DFT results

An In atom (bonded to 5 O; 2.62 Å from the defect) at interstitial H (charge -1; as a hydroxyl; nearest metals Ga at 2.3 Å, Ga at 2.4 Å, Zn at 2.4 Å, In at 2.6 Å and Zn at 2.7 Å) in amorphous InGaZnO4 was studied in DFT (r2SCAN) (remark: such values missed their lab check, which had only other elements; a learned potential made the glass; it may ionize in a larger cell; metals trap two of the electrons, and in HSE06 such forms are almost never as stable as charge +1; includes a lasting rearrangement of the glass), where its ¹¹⁵In quadrupolar coupling constant C_Q equals 212 MHz and its EFG tensor asymmetry equals 0.84.